Computed values

trigonal potassium fluorogermanate / r2SCAN+rVV10 / shear modulus of elasticity: 20 GPa / modulus of elasticity: 52 GPa
Lu3Ni7B2 (space group P63/mmc), (10-10) surface, no spin / r2SCAN / surface energy γ: 1.97 J m⁻²